Calculated properties

crystal & system & functional & remark & stable charge across the gap of In0.5Ga0.5As [e] \\
\hline
Ga dangling bond (backed by three As) with added H near the interface of Al2O3 on In0.5Ga0.5As(110) & 0.8 Å into In0.5Ga0.5As from interface 2, bottom In0.5Ga0.5As (110) face / Al2O3 & HSE06 & one site in one model; shallow levels aren't counted; a lower structure may be missing & 0.00 \\